Simulation summary

As5Sr2Y5 (R-3m) was studied in r²SCAN+rVV10, where its formation energy per atom equals -1.3 eV/atom.

Ge2Sr5Tl (I4/mcm) was studied in DFT (r2SCAN), where its formation energy per atom equals -0.6 eV/atom.

SnSrZn (P63/mmc) was studied in DFT (r2SCAN), where its formation energy per atom equals -0.6 eV/atom.

Within DFT (r2SCAN), ScTiNbO6 (P42nm) is found to have a formation energy per atom of -3.3 eV/atom.

Within DFT (r2SCAN), Rb5TaCu2P4 (P-1) is found to have a formation energy per atom of -0.5 eV/atom.

Within DFT (r2SCAN), NaO8TbW2 (P1) is found to have a formation energy per atom of -2.7 eV/atom.

KNbSe2 (P63/mmc) was studied in hybrid DFT (HSE06), where its formation energy per atom equals -1.1 eV/atom.

Within r²SCAN+rVV10, ZrSn2O6 (P-31m) is found to have a formation energy per atom of -2.5 eV/atom.